DFT-r2SCAN predicts that Al3Ru2 in I4/mmm has a root-mean-square Fermi velocity of 6.54 10⁵ m/s and a ratio of the highest to the lowest plasma frequency of 1.62. DFT-r2SCAN predicts that RuSc3Te2Y3 in P-62m has a root-mean-square Fermi velocity of 1.94 10⁵ m/s and a ratio of the highest to the lowest plasma frequency of 1.29. DFT-r2SCAN predicts that B4Mn2Ta in Immm has a root-mean-square Fermi velocity of 4.75 10⁵ m/s and an excess of the majority spin's squared plasma frequency over the minority's of -2.0 eV². DFT-r2SCAN predicts that Nb4CrGe3 in I4/mcm has a root-mean-square Fermi velocity of 2.18 10⁵ m/s. DFT-r2SCAN gives HfNbSb in Pnma a root-mean-square Fermi velocity of 4.07 10⁵ m/s. DFT-r2SCAN gives CsSe2Y3Zn4 in R-3m a root-mean-square Fermi velocity of 3.50 10⁵ m/s and a ratio of the middle to the lowest plasma frequency of 7.5. DFT-r2SCAN predicts that FeIr4Mn in P4/mmm has a root-mean-square Fermi velocity of 4.04 10⁵ m/s. DFT-r2SCAN gives B4LuY in P6/mmm a root-mean-square Fermi velocity of 6.81 10⁵ m/s.